HfAl2Ga [F222] by LDA (remark: doubtful: it includes the strain energy of another functional's geometry) → ΔE_mix vs. I4/mmm HfGa3 and I4/mmm HfAl3 1.193 meV/atom